B1 In2 La1 Ru2 in P4/mmm, v_{La}[0], 24 atoms per supercell by r2SCAN+D3(BJ)+SOC -> density of states within about 0.4 eV of the Fermi level 0.462 states/eV per atom
Sr2Cu3InSn4 in C222, Y substituting for Sr, 1 in 6 by r²SCAN -> density of states within about 0.4 eV of the Fermi level 0.276 states/eV per atom